Simulation summary

## Mo₃ReS₈, free-standing 2D crystal
DFT (PBE) results
work function: 4.25 eV

## Nb₂W₂MoS₁₀, free-standing 2D crystal
optB88-vdW results
work function: 6.11 eV